When NaCoZnH6 (P312) is calculated with HSE06, the calculated smallest direct band-gap energy Eg,dir is 4.00 eV and the calculated fundamental gap including spin–orbit effects is 2.96 eV.
We ran HSE06 on Rb3LaEr2Te6 (C2/m) (remark: 4f levels left out) and found that its calculated smallest direct band-gap energy Eg,dir is 2.63 eV.
When CaBiTaO5 (Pbca) is calculated with r²SCAN, the calculated smallest direct band-gap energy Eg,dir is 3.63 eV and the calculated fundamental gap including spin–orbit effects is 3.27 eV.
When SrZrV2O8 (P-3m1) is calculated with HSE06, the calculated smallest direct band-gap energy Eg,dir is 4.56 eV and the calculated fundamental gap including spin–orbit effects is 4.54 eV.
When MnInAlSe4 (I-4) is calculated with HSE06, the calculated smallest direct band-gap energy Eg,dir is 2.58 eV.
We ran HSE06 on Cs6HCl2F3 (C2/m) and found that its calculated smallest direct band-gap energy Eg,dir is 4.51 eV and its calculated fundamental gap including spin–orbit effects is 4.46 eV.
When C6H14F4N2O2Zr (P-1) is calculated with r2SCAN+rVV10, the calculated smallest direct band-gap energy Eg,dir is 5.05 eV.
We ran HSE06 on CsRbNbCl6 (P-31c) and found that its calculated smallest direct band-gap energy Eg,dir is 1.63 eV.
When Sr2CdAsP (Cmc21) is calculated with HSE06, the calculated smallest direct band-gap energy Eg,dir is 1.39 eV and the calculated fundamental gap including spin–orbit effects is 1.37 eV.
We ran HSE06 on EuHAt (P4/nmm) and found that its calculated smallest direct band-gap energy Eg,dir is 2.70 eV and its calculated fundamental gap including spin–orbit effects is 2.20 eV.
When Na3Ca2PaTe6 (C2/m) is calculated with HSE06, the calculated smallest direct band-gap energy Eg,dir is 2.33 eV, the calculated fundamental gap including spin–orbit effects is 1.97 eV and the calculated direct band gap with SOC is 2.07 eV.
When AlTaO4 (P21/c) is calculated with HSE06, the calculated smallest direct band-gap energy Eg,dir is 4.01 eV, the calculated fundamental gap including spin–orbit effects is 3.97 eV and the calculated direct band gap with SOC is 3.97 eV.
We ran HSE06 on Cs2PdH2 (Pnnm) and found that its calculated smallest direct band-gap energy Eg,dir is 2.35 eV and its calculated fundamental gap including spin–orbit effects is 2.28 eV.
We ran HSE06 on ZnRhF6 (R-3) and found that its calculated smallest direct band-gap energy Eg,dir is 2.24 eV.
We ran HSE06 on SrRhF5 (P21/c) and found that its calculated smallest direct band-gap energy Eg,dir is 3.81 eV and its calculated fundamental gap including spin–orbit effects is 3.75 eV.
When KHgI (P4/nmm) is calculated with HSE06, the calculated smallest direct band-gap energy Eg,dir is 1.98 eV, the calculated fundamental gap including spin–orbit effects is 0.91 eV and the calculated direct band gap with SOC is 1.91 eV.
We ran HSE06 on Ba2MnNbO6 (Pnma) and found that its calculated smallest direct band-gap energy Eg,dir is 3.01 eV.
We ran HSE06 on Ba6Rh5O15 (R32) and found that its calculated smallest direct band-gap energy Eg,dir is 1.56 eV.
We ran HSE06 on LiCu2BP2O8(OH)2 (C2/c) and found that its calculated smallest direct band-gap energy Eg,dir is 4.26 eV.
We ran r²SCAN on AgPu(SO4)2 (C2/m) and found that its calculated smallest direct band-gap energy Eg,dir is 1.00 eV and its calculated fundamental gap including spin–orbit effects is 0.71 eV.
When Cs3Sr2UTe6 (C2/m) is calculated with HSE06, the calculated smallest direct band-gap energy Eg,dir is 1.56 eV.
When BaCaZnSn (F-43m) is calculated with HSE06, the calculated smallest direct band-gap energy Eg,dir is 0.46 eV, the calculated fundamental gap including spin–orbit effects is 0.27 eV and the calculated direct band gap with SOC is 0.42 eV.
When Rb3ReO5 (P3121) is calculated with r²SCAN, the calculated smallest direct band-gap energy Eg,dir is 3.24 eV and the calculated fundamental gap including spin–orbit effects is 3.17 eV.
When PtSc7Br12 (R-3) is calculated with HSE06, the calculated smallest direct band-gap energy Eg,dir is 1.29 eV and the calculated fundamental gap including spin–orbit effects is 1.19 eV.
We ran r2SCAN+rVV10 on LiAgNpBr6 (P-31c) and found that its calculated smallest direct band-gap energy Eg,dir is 1.43 eV and its calculated fundamental gap including spin–orbit effects is 1.31 eV.
When Rb3TlCr2O8 (P-3m1) is calculated with HSE06, the calculated smallest direct band-gap energy Eg,dir is 3.76 eV, the calculated fundamental gap including spin–orbit effects is 3.65 eV and the calculated direct band gap with SOC is 3.66 eV.
When Fr3NbF8 (I-42m) is calculated with HSE06, the calculated smallest direct band-gap energy Eg,dir is 6.12 eV, the calculated fundamental gap including spin–orbit effects is 6.01 eV and the calculated direct band gap with SOC is 6.01 eV.
When K2HgPt(CN)6·2H2O (P21/c) is calculated with HSE06, the calculated smallest direct band-gap energy Eg,dir is 3.78 eV, the calculated fundamental gap including spin–orbit effects is 3.48 eV and the calculated direct band gap with SOC is 3.48 eV.
When C3H2KN5O5 (P21/c) is calculated with HSE06, the calculated smallest direct band-gap energy Eg,dir is 3.07 eV and the calculated fundamental gap including spin–orbit effects is 3.07 eV.
We ran r2SCAN+rVV10 on Sr3PtSb2 (Pnma) and found that its calculated smallest direct band-gap energy Eg,dir is 0.13 eV and its calculated fundamental gap including spin–orbit effects is 0.13 eV.
We ran r²SCAN on Rb2B10O14(OH)4·H2O (P-1) and found that its calculated smallest direct band-gap energy Eg,dir is 6.64 eV.
When C17H10F5FeNO (P21) is calculated with r2SCAN+rVV10, the calculated smallest direct band-gap energy Eg,dir is 1.93 eV.